Q: What does DFT-PBEsol give for the band of the Si-O stretch of OH bonded to Si (mixed with the motion of the slab's own bonds; one mode per cell) at the reacting site before the step O-HfCl3* + H2O → O-HfCl2(OH)* + HCl (earlier: HfCl4 binds at O-H and loses Cl as HCl) on α-cristobalite SiO2(101) with 4.9 single silanols per nm² (1.6 nm² cell) (remark: not checked against measurements; rough, from few k-points)?
A: The in-plane IR intensity per cell (x + y) is 26 km/mol.

Task: estimate the rev-vdW-DF2 result for the band of the bend of SiH bonded to three Si (4 modes per cell) at the reacting site before the step SiH3* → SiH* + H2(g) (at two bonded surface atoms (Ge-SiH3 and Ge-H)) on otherwise H-terminated Si(110) (1.3 nm² cell) (remark: not checked against measurements).
Answer: out-of-plane IR intensity per cell 1.8 km/mol

Task: estimate the r2SCAN+rVV10 result for the band of the bend of NH bonded to two Si (the higher in wavenumber of 2 such; 2 modes per cell) at the reacting site before the step N-H* + MoF6 → N-MoF5* + HF on β-Si3N4(0001) with 6.0 NH2 and 6.0 NH per nm² (1.5 nm² cell) (remark: not checked against measurements).
Answer: out-of-plane IR intensity per cell 25 km/mol

Task: estimate the r2SCAN+rVV10 result for the band of the Al-N stretch of NH bonded to Al and N (mixed with the skeletal bend at NH2 bonded to Al and N; one mode per cell) at the reacting site after the step N2H4(g) → N2H3* + H* (at two bonded surface atoms (bare Al and bare N)) on clean AlN(10-10) (1.2 nm² cell) (remark: not checked against measurements; the product may have lower forms).
Answer: out-of-plane IR intensity per cell 5.8 km/mol

Task: estimate the DFT-PBEsol result for the band of the antisymmetric deformation of CH3 bonded to Si (6 modes per cell) at the reacting site after the step SiMe3(NMe2) → SiMe3* + NMe2* on bare monoclinic HfO2(-111) (1.3 nm² cell) (remark: not checked against measurements; the product may have lower forms; rough, from few k-points).
Answer: in-plane IR intensity per cell (x + y) 19 km/mol

Q: What does DFT-PBEsol give for the band of the Ge-N stretch of N bonded to two C and Ge (mixed with the skeletal bend at N bonded to two C and Ge; one mode per cell) at the reacting site after the step Ge-H* + SiMe3(NMe2) → Ge-NMe2* + SiHMe3 on H-terminated Ge(100)-(2×1) (one H per dimer atom) (1.3 nm² cell) (remark: not checked against measurements; the product may have lower forms; rough, from few k-points)?
A: The in-plane IR intensity per cell (x + y) is 17 km/mol.

Q: What does DFT-PBEsol give for the band of the bend of PH bonded to two In and P (the higher in wavenumber of 2 such; 4 modes per cell) on InP(100)-(2×2), ending in P dimers with one H each (1.4 nm² cell) (remark: not checked against measurements; rough, from few k-points)?
A: The in-plane IR intensity per cell (x + y) is 490 km/mol.

Task: estimate the DFT-PBEsol result for the band of the bend of CH bonded to three Si (2 modes per cell) at the reacting site after the step SiH4(g) → SiH3* + H* (at an atom of a step's edge and the lower terrace's nearest (bare Si and bare C); with very narrow terraces) on otherwise H-covered 4H-SiC(000-1) with bilayer steps (2.6 nm² cell) (remark: not checked against measurements; the product may have lower forms).
Answer: out-of-plane IR intensity per cell 0.3 km/mol

Q: What does r2SCAN+rVV10 give for the band of the bend of CH bonded to two C and Ru (mixed with the skeletal bend at CH bonded to two C and Ru; the 5th highest in wavenumber of 7 such; one mode per cell) at the reacting site after the step aniline → NHPh* + H* (aniline dissociates at a bond to H) on bare Ru(0001) (1.0 nm² cell) (remark: not checked against measurements; the product may have lower forms)?
A: The out-of-plane IR intensity per cell is 0.8 km/mol.

Q: What does DFT-PBEsol give for the band of the O-H stretch of OH bonded to two Al and Hf (one mode per cell) at the reacting site after the step O-H* + Hf(OMe)4 → O-Hf(OMe)3* + MeOH on hydroxylated α-Al2O3(0001) (15.3 bridging OH/nm²) (1.4 nm² cell) (remark: not checked against measurements; the product may have lower forms)?
A: The out-of-plane IR intensity per cell is 1.7 km/mol.

Q: What does r2SCAN+rVV10 give for the band of the O-H stretch of hydrogen-bonded OH bonded to Ga and In (one mode per cell) on a-InGaZnO4 with 6.9 surface OH sites per nm² (1.2 nm² cell) (remark: not checked against measurements; one small patch, and a learned potential made the glass)?
A: The out-of-plane IR intensity per cell is 9.0 km/mol.

Q: What does rev-vdW-DF2 give for the band of the O-H stretch of hydrogen-bonded OH2 bonded to Zr (3 modes per cell) on hydroxylated monoclinic ZrO2(-111) slab carrying 2.3 terminal OH groups, 2.3 bridging OH groups and 2.3 H2O molecules per square nanometer (1.3 nm² cell) (remark: not checked against measurements)?
A: The out-of-plane IR intensity per cell is 18 km/mol.

Q: What does DFT-PBEsol give for the band of the antisymmetric Zn-F stretch of F bonded to two Zn (mixed with the skeletal bend at Zn bonded to two F and two O; skeletal bend at Zn bonded to four F and O; the higher in wavenumber of 2 such; 8 modes per cell) on fluorinated wurtzite ZnO(10-10), with 11.9 F per nm² (1.3 nm² cell) (remark: not checked against measurements)?
A: The out-of-plane IR intensity per cell is 4.8 km/mol.

Task: estimate the r2SCAN+rVV10 result for the band of the Ge-H stretch of GeH bonded to three Si (one mode per cell) at the reacting site after the step Si-H* + MoO2Cl2 → Si-MoO2Cl* + HCl on Si0.5Ge0.5(100)-(2×1), with one H on each dimer atom (1.2 nm² cell) (remark: not checked against measurements; this method's intensities are noisy on Si and Ge, and weak ones by twofold or more; one random arrangement of the alloy; the product may have lower forms).
Answer: out-of-plane IR intensity per cell 12 km/mol

Q: What does r2SCAN+rVV10 give for the band of the symmetric Si-H stretch of SiH2 bonded to two Si (one mode per cell) at the reacting site after the step Si2H6(g) → Si2H5* + H* (at the two atoms of one dimer (bare Si and bare Si)) on clean Si0.25Ge0.75(001)-2×1 (2.5 nm² cell) (remark: not checked against measurements; this method's intensities are noisy on Si and Ge, and weak ones by twofold or more; the product may have lower forms)?
A: The out-of-plane IR intensity per cell is 23 km/mol.

Q: What does rev-vdW-DF2 give for the band of the O-H stretch of OH bonded to three Mg (6 modes per cell) at the reacting site before the step O-H* + HfCl4 → O-HfCl3* + HCl on hydroxylated MgO(111), with 13.1 bridging OH per nm² (0.9 nm² cell) (remark: not checked against measurements)?
A: The out-of-plane IR intensity per cell is 9.2 km/mol.